First-principles data

crystal	space group	system	theory	remark	IP [eV]	observed
(010)-oriented Ba2HgO2Br2 surface	#12	4.2 Å thick film	GGA-PBEsol	-	5.92	-
BiSeI	P21/m	sheet, 2 layers	rVV10	-	6.13	BiSeI (Pnma): ionisation energy 6.3 eV (approximate; BiOI contamination observed on sample surface)
Sb2SSeTe	C2/m	sheet, 3 layers	TM	-	4.84	-
(110)-oriented LaSO surface	#64	5.4 Å thick film	GGA-PBEsol	-	3.99	-
(100)-oriented ordered ZnS0.8Te0.2 surface	#82	17.4 Å thick film	r²SCAN	-	5.90	-
(10-11)-oriented trigonal Li2ZrF6 surface	-	9.5 Å thick film	GGA-PBEsol	-	9.66	-
orthorhombic BeSiN2	Pna21	(010) surface, 5.7 Å film	GGA-PBEsol	-	6.64	-
(110)-oriented Cs2RbAsF6 surface	#225	13.3 Å thick film	HISS+SOC	-	6.61	-
Cu2ZnSiSSe3	Cm	(010) surface, 15.4 Å film	DFT-LDA	-	5.50	-
NbSn3S8	-	two-dimensional structure	HSE12	doubtful: the k-points may have missed a band edge, or a crossing of bands	5.83	-
(100)-oriented In3P2As surface	#31	4.2 Å thick film	GGA-PBEsol	-	5.31	-
(110)-oriented LiZrRhSn surface	#216	9.0 Å thick film	r²SCAN	-	3.11	-